First-principles data

Task: estimate the rev-vdW-DF2 on r2SCAN+rVV10 geometries result for the system of one Ar atom and an unsupported 1H-MoSe2 monolayer with one vacant Se site in its upper face (remark: r2SCAN+rVV10 missed its lab check on the few such cases measured; bonds of the sheet break open; new bonds form within the sheet; partly strain, at r2SCAN+rVV10's lattice constant).
Answer: permeation transition-state energy relative to the gas phase 7.88 eV and E_b for crossing the sheet from the upper-side physisorption well 8.01 eV